Simulation summary

With HSE12s, we obtain for Mo4SeTe7 [Cm, No. 8] a calculated E_g^dir of 1.182 eV.